Simulation summary

Q: What does PBEsol on r²SCAN+rVV10 geometries give for a TaN(111)(Ta-terminated)/ZrO₂(001)/TaN(111)(Ta-terminated) supercell in short circuit, with ZrO₂ in the monoclinic P21/c phase (8 cation planes thick, clamped to the polar phase's lattice, twofold axis a along the polar phase's long axis, rock-salt TaN strained to fit the film, abrupt single-domain model) (remark: not checked against measurements; a band edge may be pinned at the Fermi level)?
A: The out-of-plane E-field magnitude inside the film is 0.0 MV/cm.

Task: estimate the RPBE on r²SCAN+rVV10 geometries result for (0001)-oriented wurtzite Ga₀.₆₇Sc₀.₃₃N between short-circuited carbon-terminated TaC(111) electrodes (8 cation layers thick, ordered alloy with minority cations in zigzag chains, rock-salt TaC strained to match the film, abrupt interfaces, single domain) (remark: not checked against measurements).
Answer: out-of-plane electric field Ez inside the film (negative if antiparallel to P) 1.6 MV/cm

Q: What does RPBE on r²SCAN+rVV10 geometries give for a w-Al₀.₆₇Sc₀.₃₃N(0001) capacitor (Pt(111) electrodes, shorted, V = 0) (8 cation planes thick, ordered alloy with zigzag chains of the rarer cation, fcc Pt strained to fit the film, abrupt single-domain model, with 1 N removed and 1 O added for each outermost cation at its top interface, polarized toward the top interface) (remark: not checked against measurements; a band edge is near the Fermi level in r2SCAN+rVV10, so carriers may spill into the film)?
A: The out-of-plane electric field Ez inside the film (negative if antiparallel to P) is -8.6 MV/cm.

Q: What does r²SCAN+rVV10 give for an MFM capacitor at 0 V (ferroelectric: Pca21 Hf₀.₅Zr₀.₅O₂ (111), both electrodes: Rh (111)) (6 cation planes thick, ordered alloy, fcc Rh strained to fit the film, abrupt single-domain model, polarization counted from cubic fluorite, with 1/2 O removed and 1/2 F added for each outermost cation at its top interface, polarized toward the top interface) (remark: not checked against measurements)?
A: The out-of-plane electric field Ez inside the film (negative if antiparallel to P) is -0.2 MV/cm.

Task: estimate the TASK on r²SCAN+rVV10 geometries result for a shorted capacitor of wurtzite Al0.67Sc0.33N (0001) between Mo(110) electrodes (8 cation planes thick, ordered alloy with zigzag chains of the rarer cation, bcc Mo strained to fit the film, single domain, with 1/3 F added for each outermost cation at its top interface, polarized away from the top interface) (remark: not checked against measurements; an interface reacted).
Answer: out-of-plane electric field Ez inside the film (negative if antiparallel to P) 1.8 MV/cm

Q: What does PBEsol on r²SCAN+rVV10 geometries give for a short-circuited RuO₂(100)/Hf₀.₅Zr₀.₅O₂(001)/RuO₂(100) capacitor with a polar Pca2_1 film and O-terminated electrodes (8 cation planes thick, ordered alloy, rutile RuO2 strained to fit the film, abrupt single-domain model, polarization counted from cubic fluorite, with 1/2 O added and 1/2 H added for each outermost cation at its top interface, polarized away from the top interface) (remark: not checked against measurements; sensitive to spin; the film became distorted at an interface)?
A: The out-of-plane electric field Ez inside the film (negative if antiparallel to P) is -8.4 MV/cm.

Q: What does TASK on r²SCAN+rVV10 geometries give for an MFM capacitor at 0 V (ferroelectric: Pca21 Hf₀.₅Zr₀.₅O₂ (111), both electrodes: Ir (111)) (6 cation planes thick, ordered alloy, fcc Ir strained to fit the film, abrupt single-domain model, polarization counted from cubic fluorite, with 1 O added for each outermost cation at its top interface, polarized away from the top interface) (remark: not checked against measurements)?
A: The out-of-plane electric field Ez inside the film (negative if antiparallel to P) is -7.6 MV/cm.

Q: What does PBEsol on r²SCAN+rVV10 geometries give for an orthorhombic (Pca2_1) HfO₂(111) ferroelectric capacitor with Ru(0001) electrodes at zero bias (6 cation planes thick, hcp Ru strained to fit the film, abrupt single-domain model, polarization counted from cubic fluorite, with 1/2 F added for each outermost cation at its top interface, polarized toward the top interface) (remark: not checked against measurements)?
A: The out-of-plane electric field Ez inside the film (negative if antiparallel to P) is 0.5 MV/cm.

Q: What does PBEsol on r²SCAN+rVV10 geometries give for polar o-phase (Pca21) Hf₀.₅Zr₀.₅O₂(001) with RuAl(110) top and bottom contacts shorted together (8 cation planes thick, ordered alloy, CsCl-type RuAl strained to fit the film, abrupt single-domain model, polarization counted from cubic fluorite, with 1 O added for each outermost cation at its top interface, polarized toward the top interface) (remark: not checked against measurements)?
A: The out-of-plane electric field Ez inside the film (negative if antiparallel to P) is -0.3 MV/cm.

Task: estimate the RPBE on r²SCAN+rVV10 geometries result for an orthorhombic (Pca2_1) Hf₀.₅Zr₀.₅O₂(001) ferroelectric capacitor with Al(111) electrodes at zero bias (8-cation-plane slab with ordered cations, fcc Al epitaxially strained to the slab, atomically abrupt contacts, no domain walls, zero of polarization at cubic fluorite) (remark: not checked against measurements; the electrode is strained by up to 6.9%).
Answer: out-of-plane electric field Ez inside the film (negative if antiparallel to P) 1.0 MV/cm

Q: What does r²SCAN+rVV10 give for ferroelectric orthorhombic (Pca2_1) ZrO₂(001) sandwiched between short-circuited Co-terminated CoSi₂(001) electrodes (single-domain film of 8 cation layers, abrupt interfaces, fluorite CoSi₂ coherently strained to the film, cubic fluorite as the polarization reference) (remark: not checked against measurements)?
A: The out-of-plane electric field Ez inside the film (negative if antiparallel to P) is 8.7 MV/cm.

Q: What does PBEsol on r²SCAN+rVV10 geometries give for an orthorhombic (Pca2_1) Hf₀.₅Zr₀.₅O₂(001) ferroelectric capacitor with W(110) electrodes at zero bias (8 cation layers thick, ordered alloy, bcc W strained to match the film, abrupt interfaces, single domain, polarization relative to cubic fluorite, 1/2 extra O per outermost cation at the top interface, P pointing toward that interface) (remark: not checked against measurements)?
A: The out-of-plane electric field Ez inside the film (negative if antiparallel to P) is -0.2 MV/cm.